Calculated properties

Calculations on one chlorine atom captured by a single vacancy in cubic Au [Fm3̄m, cubic] (vacancies in thermal equilibrium, HCl and H₂ partial pressures of 1 bar each, neglecting compound formation) with r2SCAN meta-GGA (remark: not checked against measurements) yield a log10 of the equilibrium concentration of dissolved Cl in atoms per host atom at 100 °C of -30.5, a log10 of the equilibrium concentration of dissolved Cl in atoms per host atom at 400 °C of -18.8 and a log10 of the equilibrium concentration of dissolved Cl in atoms per host atom at 800 °C of -13.3.
Calculations on interstitial Cl in NbB2 [P6/mmm] (under 1 bar each of HCl and H2, if no compound forms) with r2SCAN+rVV10 on rescaled r2SCAN geometries (remark: not checked against measurements; the real crystal is probably full of vacancies, unlike this ideal one; the small cell strains the interstitial, raising its energy) yield a log10 of the equilibrium concentration of dissolved Cl in atoms per host atom at 100 °C of -169.2, a log10 of the equilibrium concentration of dissolved Cl in atoms per host atom at 400 °C of -96.3 and a log10 of the equilibrium concentration of dissolved Cl in atoms per host atom at 800 °C of -62.4.
Calculations on interstitial Cl in RuTi [Pm-3m] (under 1 bar each of HCl and H2, if no compound forms) with r2SCAN+rVV10 on rescaled r2SCAN geometries (remark: not checked against measurements) yield a log10 of the equilibrium concentration of dissolved Cl in atoms per host atom at 100 °C of -86.2, a log10 of the equilibrium concentration of dissolved Cl in atoms per host atom at 400 °C of -50.1 and a log10 of the equilibrium concentration of dissolved Cl in atoms per host atom at 800 °C of -33.3.
Calculations on the Clᵢ defect in cubic NW [Pm3̄m, cubic] (Cl on the N site with the host atom pushed off it, p(Cl₂) = 1 bar, assuming no compound formation) with r2SCAN meta-GGA (remark: not checked against measurements; the lowest interstitial has a host atom off its site, which may take a high barrier to reach; in the undisturbed crystal it would dissolve less, bind to vacancies much more strongly and perhaps move faster) yield a log10 of the equilibrium concentration of dissolved Cl in atoms per host atom at 100 °C of -45.1, a log10 of the equilibrium concentration of dissolved Cl in atoms per host atom at 400 °C of -26.9 and a log10 of the equilibrium concentration of dissolved Cl in atoms per host atom at 800 °C of -18.4.
With PBEsol on rescaled r2SCAN geometries, we obtain for the Clᵢ defect in hexagonal B₂Ti [P6/mmm, hexagonal] (p(HCl) = p(H₂) = 1 bar, assuming no compound formation) (remark: not checked against measurements) a log10 of the equilibrium concentration of dissolved Cl in atoms per host atom at 100 °C of -173.6, a log10 of the equilibrium concentration of dissolved Cl in atoms per host atom at 400 °C of -98.8 and a log10 of the equilibrium concentration of dissolved Cl in atoms per host atom at 800 °C of -64.0.
With r2SCAN+rVV10 on rescaled r2SCAN geometries, we obtain for the Clᵢ defect in cubic Al₂Pt [Fm3̄m, cubic] (Cl on the Pt site with the host atom pushed off it, p(Cl₂) = 1 bar, assuming no compound formation) (remark: not checked against measurements; the lowest interstitial has a host atom off its site, which may take a high barrier to reach; in the undisturbed crystal it would dissolve less, bind to vacancies much more strongly and perhaps move faster) a log10 of the equilibrium concentration of dissolved Cl in atoms per host atom at 100 °C of -6.9, a log10 of the equilibrium concentration of dissolved Cl in atoms per host atom at 400 °C of -5.3 and a log10 of the equilibrium concentration of dissolved Cl in atoms per host atom at 800 °C of -4.5.
With r2SCAN+rVV10 on rescaled r2SCAN geometries, we obtain for the Clᵢ defect in hexagonal Pd₂Si [P6̄2m, hexagonal] (p(HCl) = p(H₂) = 1 bar, assuming no compound formation) (remark: not checked against measurements) a log10 of the equilibrium concentration of dissolved Cl in atoms per host atom at 100 °C of -46.6, a log10 of the equilibrium concentration of dissolved Cl in atoms per host atom at 400 °C of -28.1 and a log10 of the equilibrium concentration of dissolved Cl in atoms per host atom at 800 °C of -19.5.